H-terminated Si(111) (one H per surface Si atom), etch step (*Si)3Si• + BCl3(g) → (*Si)3SiCl + BCl2(g) (the dangling bond taking Cl from BCl3), 1.15 nm² surface cell; HSE06-D3(BJ)//r2SCAN+rVV10 (remark: its k-points omit Γ, so the gap may be too wide); calculated initial thin-slab band gap including surface states 1.50 eV; vacuum-aligned HOMO level of the starting slab -5.30 eV; lowest unoccupied level of the slab relative to the vacuum level before reaction -3.79 eV; calculated gap between the highest occupied and lowest unoccupied levels of the thin slab at the TS, including surface states 1.29 eV; calculated electronic gap of the thin product slab (surface states included, no gas-phase products present) 1.85 eV; position of the slab's highest occupied electronic level after the step and loss of any gaseous product (vacuum level set to zero) -5.49 eV
amorphous SiO2 with 4.1 OH per nm², etch step (*O)SiF3 + NH3(g) → *OH + SiF3(NH2)(g) (NH3 breaking the last Si-O back bond; once the site has reacted with 2 HF), at the Si that starts bonded to F at 1.56, F at 1.57, F at 1.57 and O at 1.60 Å, whose 1.60 Å bond breaks, 1.45 nm² cell; HSE06-D3(BJ)//r2SCAN+rVV10 (remark: one patch of a glass that a learned potential made; one site of one small amorphous model; the surface is metastable, as it has a lower form); calculated initial thin-slab band gap including surface states 7.52 eV; vacuum-aligned HOMO level of the starting slab -9.15 eV; lowest unoccupied level of the slab relative to the vacuum level before reaction -1.62 eV; calculated gap between the highest occupied and lowest unoccupied levels of the thin slab at the TS, including surface states 6.56 eV; calculated electronic gap of the thin product slab (surface states included, no gas-phase products present) 7.56 eV; position of the slab's highest occupied electronic level after the step and loss of any gaseous product (vacuum level set to zero) -8.95 eV